Calculated properties

Crystal & System & Theory & Remark & ¹¹⁵In quadrupolar coupling constant C_Q [MHz] & ηQ \\
\hline
InGaZnO4 (amorphous) & In atom (bonded to 5 O; 2.48 Å from the defect) at interstitial H (charge -1; as a hydroxyl; nearest metals In at 2.5 Å, In at 2.5 Å, In at 2.6 Å, Zn at 2.9 Å and Ga at 3.1 Å) & r²SCAN & such values missed their lab check, which had only other elements; a learned potential made the glass; metals trap two of the electrons, and in HSE06 such forms are almost never as stable as charge +1; includes a lasting rearrangement of the glass; the sign means little, as η is near 1 & 307 & 0.95 \\